Calculated properties

Within r2SCAN meta-GGA, the bcc Mo(110) / about 10 Å of melt-quenched TaN / fcc Cu(111) junction (the lowest in energy of 3 small samples, listed from the bottom up, matched at 11:14 surface cells, strained by up to 1.7%, each crystal's close-packed rows turned from the last one's by 4°) (remark: a learned potential made the glass) is found to have a mean Bader charge of the interlayer's N atoms of -1.68 e and a mean Bader charge of the interlayer's Ta atoms of 1.68 e.
Within r2SCAN meta-GGA, the hcp Ru(0001) / 7.3 N atoms per nm² / CsCl-type NiAl(110) junction (listed from the bottom up, matched at 13:7 surface cells, strained by up to 1.1%, close-packed rows parallel) (remark: an idealized interface; a lower structure may exist) is found to have a mean Bader charge of the interlayer's N atoms of -1.82 e, a minimum N-Al internuclear distance of 1.90 Å, a minimum N-Ni internuclear distance of 1.86 Å and a minimum N-Ru internuclear distance of 1.99 Å.
the hcp Ru(0001) / ~10 Å melt-quenched Ta3SiN2 / hcp Ru(0001) junction (the lowest in energy of 3 small samples, listed from the bottom up, close-packed rows parallel) was studied in r2SCAN meta-GGA (remark: a learned potential made the glass), where its mean Bader charge of the interlayer's N atoms equals -1.70 e, its mean Bader charge of the interlayer's Ta atoms equals 1.45 e and its mean Bader charge of the interlayer's Si atoms equals -0.27 e.
the fcc Rh(001) / 6.9 N atoms per nm² / fcc Rh(001) junction (listed from the bottom up, close-packed rows parallel) was studied in r2SCAN meta-GGA (remark: an idealized interface), where its mean Bader charge of the interlayer's N atoms equals -0.80 e and its minimum N-Rh internuclear distance equals 1.88 Å.